DFT results

At the PBE0-D3(BJ)//ωB97X-D3(BJ) level, the gas-phase protolysis InCl3 + H2O2 → In(OOH)Cl2 + HCl shows a molar reaction enthalpy Δ_rH at T = 298 K of 87.2 kJ mol⁻¹.
According to HSE, a Lu atom occupying a Hf lattice site in ferroelectric orthorhombic HfO2 (charge +1, spin 1, about C1 symmetry, nucleus: O with 3 Hf at 2.05 to 2.29 Å, 2.36 Å from the atom with the most spin) (remark: a lower, rearranged state exists; the electron may be partly the host's own) has a smallest-magnitude principal value of the ¹⁷O hyperfine tensor of 3.74 MHz, an intermediate-magnitude principal value of the ¹⁷O hyperfine tensor of 4.71 MHz, a ¹⁷O principal hyperfine coupling constant (largest in magnitude) of -67.2 MHz and a core-polarisation term of the isotropic ¹⁷O HFCC of 20.5 MHz.